Calculated properties

zincblende cadmium telluride (F-43m), complex formed by H in an interstitial position and a Na substitutional on Cd (H_i–Na_Cd), charge 0, atom: Cd with 4 Te at 2.79 to 2.91 Å and 1 Na at 3.28 Å, 3.3 Å from the defect by HSE06 ΔSCF on r²SCAN geometries (remark: such values missed their lab check, which had only other elements) => Cd 3d core-level binding energy shift from the defect-free crystal 0.00 eV
zinc-blende GaP (F-43m), Cd on Ga's site next to interstitial H, charge 0, atom: Cd with 1 H at 1.99 Å and 3 P at 2.44 Å, part of the defect by HSE06 ΔSCF on r²SCAN geometries (remark: such values missed their lab check, which had only other elements; one k-point can split like atoms by about 0.3 eV) => Cd 3d XPS chemical shift vs. Cd on the Ga site (q = -1) 0.96 eV